DFT results

Calculations on Zr₂Ru₁₂P₇ (P6̄) with DFT-r2SCAN yield a mean interband ε2 from 800 to 2500 nm of 31.
Calculations on CaCuZnSn₂ (I4̄m2) with DFT-r2SCAN yield a mean interband ε2 from 800 to 2500 nm of 16.